Computed values

When amorphous (ZrO₂)₀.₅₂(SiO₂)₀.₄₈ is calculated with r2SCAN+rVV10 (remark: a learned potential made the glass), the density is 3.864 g/cm³, the Young's modulus is 98.9 GPa, the mean coordination of the cations is 5.11, the mean bond length is 1.933 Å and the formation energy is -3.28 eV/atom.